- step ZrI₄* + SiI₃* → ZrI₃* + SiI₄* on the Si-terminated (021) facet of ZrSi₂ (axes c < a < b): r2SCAN+rVV10//rev-vdW-DF2 (remark: the same calculation in rev-vdW-DF2 missed its lab check; a lower path, on which other bonds change too, may exist; the barrier may be far too high, as the top wasn't joined to the reactant; no saddle, as the path falls straight to the products; further bonds break past the saddle; the top lies below the separated reactants or products) energy of the highest point on the proposed path relative to the reactants adsorbed separately 0.40 eV
- antipolar orthorhombic Pbca Hf₀.₅Zr₀.₅O₂ with a strontium cation fraction of 3.12% and a compensating oxygen-vacancy concentration of 1.56% of O sites, -2% biaxial strain relative to the polar phase's (111) plane, lowest-energy orientation for this phase, one Zr₁₆Hf₁₅SrO₆₃ SQS cell: HSE06 on r2SCAN+rVV10 geometries (remark: not checked against measurements) HOMO offset relative to the polar Pca2_1 film, with levels aligned at the anions -0.13 eV, conduction-band offset relative to the polar Pca21 film (anion-aligned) 0.32 eV